Computed values

According to r²SCAN, Ti2Zr4N3 (space group Cm) (remark: doubtful) has a bulk resistivity at room temperature of 96.9 μΩ cm.
At the r²SCAN level, Sc3Pd2Cu (space group P4/mmm) shows a bulk resistivity at room temperature of 15.6 μΩ cm.
At the r²SCAN level, AgCa2Cd (space group No. 123) (on the lattice of Ca2AgIn) shows a bulk resistivity at room temperature of 12.4 μΩ cm.
At the GGA-PBEsol level, ScAgSn (space group P-6m2) (remark: doubtful) shows a bulk resistivity at room temperature of 40.7 μΩ cm.
According to GGA-PBEsol, B2 LaMg has a bulk resistivity at room temperature of 40.5 μΩ cm.
According to r²SCAN, Ca2Rh3Zn (space group No. 166) has a bulk resistivity at room temperature of 46.5 μΩ cm.
According to r²SCAN, AlC2Nb2Zr (space group No. 194) has a bulk resistivity at room temperature of 19.3 μΩ cm.
According to r²SCAN, ZrWSi (space group P-62m) (remark: doubtful) has a bulk resistivity at room temperature of 151.8 μΩ cm.